Simulation summary

La2PuN4 [Pbam] was studied in r²SCAN shifted to the HSE06 gap, where its photon energy hν at the 10 per micron onset of direct absorption equals 1.72 eV and its ideal PCE at 0.5 μm absorber thickness (direct transitions only) equals 28.3 %.
Within r²SCAN+U shifted to the HSE06 gap, SrUF6 [Fm-3m] is found to have a photon energy hν at the 10 per micron onset of direct absorption of 6.89 eV, a linear absorption coefficient (direct transitions, 589 nm) of 0.00 per μm and an ideal PCE at 0.5 μm absorber thickness (direct transitions only) of 0.0 %.